First-principles data

According to r2SCAN+rVV10, the reaction Cl* + H* → HCl(g) (recombinative desorption) at two top atoms that face each other across a trough (In-Cl and P-H) on InP (110) surface, otherwise clean (in-plane supercell area 1.47 nm²) (remark: the saddle may be that of another motion) has a transition-state interatomic distance of the Cl–H bond made in the reaction of 1.29 Å, a R(P-H) in the transition-state geometry, bond broken of 3.85 Å, a R(In-Cl) in the transition-state geometry, bond broken of 2.94 Å and a lower bound on ν‡ (imaginary mode, absolute value) of 120 cm-1.